{"formula": "MoSi2", "sg": "I4/mmm, No. 139", "case": "(001) cleavage with Fe replacing Mo atoms at the fracture plane, C11b-type structure, Fe coverage 2.44 nm⁻² (1 per 4 in-plane primitive cells), neutral supercell, cut across a 1.33 Å interplanar gap, both faces Si-terminated", "xc": "RPBE on rescaled r2SCAN geometries", "remark": "not checked against measurements", "change in the relaxed work of separation per Fe atom (its segregation energy from the crystal to the new surface, negative if it embrittles) [eV]": -1.13, "relative change in the relaxed work of separation (from the pure crystal's) [%]": -10.0, "relaxed work of separation (both faces together) [J/m²]": 3.91}
{"formula": "Rh", "sg": "Fm-3m, No. 225", "case": "(111) cleavage with Fe replacing Rh atoms at the fracture plane, Fe coverage 4.0 atoms nm⁻² or 1 per 4 primitive 1×1 cells, no net cell charge, cleavage through a 2.19 Å interlayer gap", "xc": "DFT-r2SCAN", "remark": "this method missed its lab check; r2SCAN probably overstates the clean faces' magnetism", "change in the relaxed work of separation per Fe atom (its segregation energy from the crystal to the new surface, negative if it embrittles) [eV]": 0.00, "relative change in the relaxed work of separation (from the pure crystal's) [%]": 0.0}